r2SCAN meta-GGA gives O at the coincidence boundary between Ir (111) and hexagonal wurtzite AlN (000-1) terminated by N (most stable solute position, Γ = 1/0.77 atoms/nm², 4:3 interface supercell, twisted by 30°, AlN lattice strained 1% and 1%) (remark: an idealized interface, with no sites tried inside the AlN; a lower, rearranged form isn't counted) a minimum O-Al distance from the solute of 1.90 Å, a minimum O-Ir distance from the solute of 1.94 Å, a minimum O-N distance from the solute of 2.39 Å, a q_Bader of the O solute of -1.06 e and a Voronoi volume of the O solute of 9.8 Å^3.

DFT-LDA gives perovskite-structured SrTiO3 ((111) film at +3% biaxial strain, space group Cc, pseudocubic axes a ≤ b ≤ c, single domain at 0 K and fixed strain) (remark: the same calculation in r2SCAN+rVV10 missed its lab check; the cell is polar, so this may be a frozen ferroelectric's response; omits the quantum motion that keeps real SrTiO3 non-polar) an average static permittivity ⟨ε_s⟩ of 163, an out-of-plane ε(0) of 99.3, an a-axis static dielectric constant of 94.4, a static κ along the b axis of 212 and an ε_c(0) of 183.

r²SCAN+rVV10//rev-vdW-DF2 gives SiCl adsorbed on Si-terminated C49-TiSi2(021) (axes a < c < b) (remark: the same calculation in rev-vdW-DF2 missed its lab check) a ΔE_form with SiH4, HCl and H2 gases as the energy reference of -1.58 eV.

r²SCAN with semicore states gives a Ga atom (bonded to 4 O at 1.81 to 1.87 Å) (the lower in coupling of 2 such) in underdense amorphous InGaZnO4 of density 5.24 g/cm³ (quenched sample no. 5, free of defects) (remark: such values missed their lab check; a learned potential made the glass) a nuclear quadrupole coupling constant C_Q of ⁷¹Ga of -6.1 MHz.

CCSD(T)//ωB97X-D3(BJ) predicts that the gas-phase dissociation NiH2 → NiH + H (remark: not checked against measurements; a ground state's spin is unsure) has a bond dissociation energy D_0 of 1.92 eV.

r²SCAN + defect scattering theory gives off-center B on Ni's site in Ni2Si [Pnma] (the 4c Ni site whose nearest neighbor is Si at 2.29 Å) (remark: not checked against measurements; a host atom left its site as it relaxed; another form has nearly the same energy) an isotropic average of the dilute-limit defect resistivity per at.% of 29.3 μΩ cm per at.%, a Δρ_0,a/c in the dilute limit of 25.6 μΩ cm per at.%, a residual resistivity increase per at.% of defects along [010], dilute limit of 28.3 μΩ cm per at.% and a dilute-limit defect resistivity per at.% for current along c of 34.1 μΩ cm per at.%.

harmonic transition-state theory on RPBE//rev-vdW-DF2 gives the reaction CH3CH* → CH2CH* + H* on Al-terminated θ-CuAl2(001) a log10 of the forward rate constant in s⁻¹ at 200 °C of -2.8, a log10 of the forward rate constant in s⁻¹ at 300 °C of -0.2, a log10 of the forward rate constant in s⁻¹ at 400 °C of 1.7 and a common logarithm of the rate constant of the back reaction in s⁻¹ per site, at 300 °C and unit coverages of 1.7.

HSE06 on r²SCAN+rVV10 geometries gives W-doped m-HfO2 (space group P21/c), 12.5% W and 6.25% charge-compensating vacancies on the cation sites (fully relaxed Hf26W4O64 supercell, one special quasi-random structure) (remark: not checked against measurements) a HOMO energy relative to the polar Pca2_1 phase, anion-aligned of -0.11 eV and a conduction-band offset relative to the polar Pca21 phase (anion-aligned) of -0.26 eV.

CCSD(T)//ωB97X-D3(BJ) predicts that the gas-phase dissociation SeCl2 → SeCl + Cl (remark: not checked against measurements) has a bond dissociation energy D_0 of 2.43 eV.

r²SCAN+rVV10//rev-vdW-DF2 gives Zn(C2H5)2F* + RuF4* → Ru(C2H5)F4* + Zn(C2H5)F* on Ru(0001) (remark: this method puts whole depositions too far uphill) a reaction energy at infinite separation of the adsorbed species of -0.15 eV.

RPBE//rev-vdW-DF2 gives adsorbed CH2CHCHCCH2 on Ni–Si-terminated NiSi(010) (lattice constants ordered b < a < c) (remark: the same calculation in rev-vdW-DF2 missed its lab check on binding energies) a harmonic-oscillator adsorption free energy at 10 Pa, 200 °C of -0.36 eV, a harmonic-oscillator adsorption free energy at 10 Pa, 300 °C of -0.04 eV and a harmonic-oscillator adsorption free energy at 10 Pa, 400 °C of 0.28 eV.

r²SCAN+rVV10 with PBEsol's Born charges and ε∞ predicts that a perovskite SrTiO3 supercell of 4 formula units with 1 Ti replaced by Sc and another 1 by Ta (0 K clamped monodomain response, lowest-energy atomic arrangement found, zero-stress geometry in P1, axes a_pc ≤ b_pc ≤ c_pc) (remark: this method missed its lab check; functionals disagree over twofold along one direction; functionals disagree on how polar it is; the cell is polar, so this may be a frozen ferroelectric's response; its symmetry isn't settled; omits the quantum motion that keeps real SrTiO3 non-polar) has a lowest principal value of the static dielectric constant κ of 68.2, a second-largest eigenvalue of the total (electronic + ionic) dielectric tensor of 77.9 and a largest principal component of the total (electronic + ionic) static dielectric tensor of 119.

r2SCAN meta-GGA gives Al_{Ge}-N_{Ge} in diamond-cubic germanium (experimental lattice constants, q = 0) a q_Bader(Ge) averaged over 3 atoms 2.6 Å from the defect center of 0.36 e, a q_Bader(Ge) averaged over 3 atoms 3.1 Å from the defect center of -0.44 e, a q_Bader(Ge) averaged over 5 atoms 4.0 Å from the defect center of -0.01 e, a q_Bader(Ge) averaged over 2 atoms 4.3 Å from the defect center of -0.01 e and a q_Bader(Ge) averaged over 3 atoms 4.7 Å from the defect center of -0.01 e.

binary-encounter-Bethe (BEB) theory on Hartree-Fock orbitals with an ωB97M-V threshold gives gaseous CF3CHF (name: 1,2,2,2-tetrafluoroethyl radical) (remark: not checked against measurements) an electron-impact ionisation rate coefficient for Maxwellian electrons at kT = 2 eV of 4e-17 m³/s, an electron-impact ionisation rate coefficient for Maxwellian electrons at kT = 3 eV of 3.7e-16 m³/s, an electron-impact ionisation rate coefficient for Maxwellian electrons at kT = 5 eV of 3.2e-15 m³/s and an electron-impact ionisation rate coefficient for Maxwellian electrons at kT = 10 eV of 2.5e-14 m³/s.

transition-state theory on rev-vdW-DF2//r²SCAN+rVV10 gives the reaction HfCl4 → HfCl3* + Cl* at a full inhibitor layer of 1,2,4-triazole (bound by triazole → C2H3N3*; 2.7 per nm²), less one molecule per cell, on clean (110) facet of W (lateral cell area 1.48 nm², under 10 Pa of gas) (remark: not checked against measurements; an unconfirmed saddle; the product can fall back, so it assumes a further step that takes 1 s; with estimated vibrations) a log10(r_net / s⁻¹) per site at 150 °C, competing reactions neglected of -1.7, a log10(r_net / s⁻¹) per site at 250 °C, competing reactions neglected of -1.3 and a log10(r_net / s⁻¹) per site at 350 °C, competing reactions neglected of -1.0.

ωB97X-D3(BJ) gives gaseous MoH(CO)4 (name: tetracarbonylhydridomolybdenum) a min. Hirshfeld spin pop., single carbonyl ligand of 0.02 and a max. Hirshfeld spin population per carbonyl ligand of 0.15.

r²SCAN on r²SCAN+rVV10 geometries gives a surface N atom (bonded to Si, and to Mo of the adsorbate; accepting an H bond from N; level with the adsorbate-free surface's top heavy atom) beside the adsorbed product of the step N-MoCl4* + N2H4 → N-MoCl3(NHNH2)* + HCl (earlier: MoCl5 binds at N-H and loses Cl as HCl) on (0001)-oriented β-Si3N4 with surface concentrations of 6.0 × 10¹⁴ NH2/cm² and 6.0 × 10¹⁴ NH/cm² (θ = 0.67 nm⁻²) (remark: the product may have lower forms) a ground-state q_Bader(N) of -1.50 e and a Bader charge of N with the core hole (hole charge included) of -1.28 e.

HSE06-D3(BJ)//r²SCAN+rVV10 gives the reaction 2 Bi (top layer) → Bi2(g) + a dimer vacancy (desorption of a group V dimer) at the two atoms of one dimer (bare Bi and bare Bi) on clean 2×1 Ge(001) with all top-layer sites occupied by bismuth (A = 2.56 nm² per surface cell) (remark: not checked against measurements; for the first to leave a perfect terrace) a ΔE_rxn (separated products) of 5.23 eV.

r2SCAN meta-GGA predicts that a Ga atom (bonded to 4 O; 3.26 Å from the defect) at interstitial H (charge -1; as a hydroxyl; nearest metals Ga at 2.4 Å, Ga at 2.5 Å, Ga at 2.9 Å, In at 3.1 Å and Ga at 3.3 Å) in amorphous In-Ga-Zn-O (In:Ga:Zn = 1:4:1) (remark: such values missed their lab check; a learned potential made the glass; metals trap two of the electrons, and in HSE06 such forms are almost never as stable as charge +1) has a nuclear quadrupole coupling constant C_Q of ⁷¹Ga of -11.3 MHz and a quadrupolar asymmetry of 0.79.

transition-state theory with Eckart tunneling on r²SCAN-D4//ωB97X-D3(BJ) (ωB97X-V for some structures) predicts that the gas-phase silylation Ni(acac)2 + SiH4 → Ni(SiH3)(acac) + Hacac (Hacac: acetylacetone (enol), acac: acetylacetonate) (remark: not checked against measurements; a ground state's spin is unsure) has a log10 of the bimolecular rate constant in cm³/(molecule·s) at 100 °C (high-pressure limit) of -29.3, a log10 of the bimolecular rate constant in cm³/(molecule·s) at 200 °C (high-pressure limit) of -25.9, a log10 of the bimolecular rate constant in cm³/(molecule·s) at 300 °C (high-pressure limit) of -23.6 and a log10 of the bimolecular rate constant in cm³/(molecule·s) at 400 °C (high-pressure limit) of -21.9.

r²SCAN+rVV10//rev-vdW-DF2 predicts that an adlayer of OH on Al-terminated Al3Ta(110) (1.4 nm² cell) (remark: not checked against measurements; the surface itself rearranges; may be far too high, as forms that rebuild the surface were set aside) has an average formation energy per adsorbate at a coverage of 12.9 nm⁻², relative to gas-phase H2O and H2 of -1.54 eV.

B2GP-PLYP-D3(BJ)//ωB97X-D3(BJ) gives loss of neutral O2CH on electron ionization of gas-phase Cu(O2CH) to leave Cu⁺ and 2 free electrons (remark: not checked against measurements) a thermochemical threshold at 0 K of 11.53 eV.

ωB97M(2)//PBE0-D3(BJ) predicts that the gas-phase reaction GeH3(OiPr) → GeH4 + Me2CO (remark: not checked against measurements) has a molar enthalpy of reaction, Δ_rH_m, at 298 K of 66.0 kJ/mol.

r²SCAN + T-matrix and Boltzmann transport predicts that C_{Al} in zinc-blende aluminium arsenide (charge state -1, free-carrier scattering neglected, defect concentration 1 × 10²⁰ cm⁻³, T = 300 K, RTA) (remark: this method missed its lab check on dopants that give free carriers; the defect's scattering is probably a little low) has a ν at 50% cumulative κ_L of 1.9 THz and a phonon MFP at 50% thermal conductivity accumulation of 160 nm.